Computed values

When Mg3Co2Ru (space group P-3m1) (double counting: fixed, bands: r2scan, kelvin: 600) is calculated with r2SCAN+DMFT at 600 K with a fixed double counting, paramagnetic, the DMFT spectral gap in the paramagnetic state is 0.0 eV, the largest long-time local moment (z component, paramagnetic DMFT) is 0.84 μ_B and the largest unscreened (instantaneous) local moment along one axis within DMFT is 1.51 μ_B.
We ran r2SCAN on B$_5$C$_{36}$N$_5$ (space group P1) and found that its magnetic moment per atom is 0.0 μ_B/atom.
Experiment gives VF3 (R-3c) a formation enthalpy of -319 kcal/mol (298 K). We ran r2SCAN+U on vanadium fluoride (VF$_3$) (space group R$\bar{3}$c) and found that its formation energy is -3.2 eV atom⁻¹.
We ran r2SCAN on ordered ScIn$_{0.5}$Ga$_{0.5}$ (space group Fm$\bar{3}$m) and found that its ρ$_{calc}$ is 5.54 g cm⁻³, its decomposition energy (negative if stable) is 86 meV per atom, its cohesive energy per atom is 3.86 eV atom⁻¹ and its DOS at the Fermi level is 0.49 per eV per atom.
We ran r2SCAN on titanium niobium nitride (TiNb$_3$N$_4$) (space group Pm$\bar{3}$m) and found that its shear modulus is 148 GPa and its modulus of elasticity in tension is 383 GPa.
We ran r2SCAN on CsK$_2$Si$_2$NH$_4$F$_{20}$ (space group P2$_1$) and found that its formation energy is -2.4 eV atom⁻¹.
We ran r2SCAN+rVV10 on Bi2MnHfS6 (space group C2/m) and found that its magnetic moment per atom is 0.0 μ_B/atom.
When MgAuInS2 (space group P3) is calculated with r2SCAN+rVV10, the ρ$_{calc}$ is 6.60 g cm⁻³, the decomposition energy (negative if stable) is 90 meV per atom, the cohesive energy per atom is 3.78 eV atom⁻¹ and the DOS at the Fermi level is 0.09 per eV per atom.
When lutetium iridium oxide (LuIrO$_4$) (space group P2$_1$/c) is calculated with HSE06, the calculated lowest direct bandgap is 1.45 eV and the ρ$_{calc}$ is 10.10 g cm⁻³.
We ran r2SCAN on BaTi2Se5 (space group P-3m1) and found that its magnetic moment per atom is 0.0 μ_B/atom.
We ran G0W0 with the Bethe-Salpeter equation (from r2SCAN) on C$_{14}$H$_6$N$_6$Se (space group P$\bar{1}$) (remark: estimated for the indirect exciton, with the direct one at 0.99 eV) and found that its calculated optical band gap (G0W0-BSE) is 0.91 eV.
When MnGe (space group P63/mmc) is calculated with r2SCAN, the formation energy is -0.1 eV atom⁻¹.
When Ag$_2$SnTe$_2$S(1 0 0) surface (space group Cmc2$_1$) is calculated with r2SCAN+rVV10, the surface energy σ is 0.2 J/m².
We ran r2SCAN+rVV10 on palladium chromium selenide (PdCrSe$_3$) (space group P2$_1$/m) and found that its max. atomic moment is 3.19 μ_B, its magnetic polarization J is 0.00 T, its magnitude of the spin polarisation P at the Fermi energy is 0.00 % and its min(E$_{non}$-FM) − E$_{FM}$ is -9 meV per magnetic atom.
We ran r2SCAN on La$_3$O$_4$F (space group Cmcm) and found that its ρ$_{calc}$ is 5.86 g cm⁻³, its decomposition energy (negative if stable) is 60 meV per atom and its cohesive energy per atom is 6.80 eV atom⁻¹.
We ran r2SCAN+U on copper vanadium oxide (CuVO$_3$) (space group R3c) (remark: not an altermagnet) and found that its transport spin polarization for the optimal current direction is 0.00 %, its maximum altermagnetic splitting ΔE$_{max}$ is 0.00 eV and its avg. altermagnetic splitting ΔE$_{avg}$ is 0.000 eV.
When Ba2Y2S5 (space group I4/mmm) is calculated with r2SCAN, the atomic volume is 30 Å^3/atom.
We ran r2SCAN on Ti6Cr6SnGe5 (space group P-62m) and found that its magnetic moment per atom is 0.6 μ_B/atom.
We ran r2SCAN+rVV10 on niobium sulfide (Nb$_3$S$_4$) (space group P6$_3$mc) and found that its ρ$_{calc}$ is 5.45 g cm⁻³, its decomposition energy (negative if stable) is 91 meV per atom, its cohesive energy per atom is 5.88 eV atom⁻¹ and its DOS at the Fermi level is 0.33 per eV per atom.
We ran r2SCAN+rVV10 on LaGeP$_2$ (space group P$\bar{1}$) (without spin polarization) and found that its atomic volume is 23 Å^3/atom.
We ran r2SCAN on thallium palladium titanium oxide (TlPd$_2$TiO$_5$) (space group P2$_1$/c) and found that its ρ$_{calc}$ is 7.86 g cm⁻³, its decomposition energy (negative if stable) is 94 meV per atom, its cohesive energy per atom is 4.75 eV atom⁻¹ and its DOS at the Fermi level is 0.13 per eV per atom.
When BNH$_3$F$_3$ (space group R3m) is calculated with GW (G₀W₀@r2SCAN), the calculated energy band gap is 12.6 eV.
We ran r2SCAN on TaN2 (space group Immm) and found that its formation energy is -0.9 eV atom⁻¹.
When ordered Cs$_2$SbI$_{0.5}$BrCl$_{4.5}$(1 1 2) surface (space group I$\bar{4}$m2) (alternative termination) is calculated with r2SCAN, the surface energy σ is 0.2 J/m².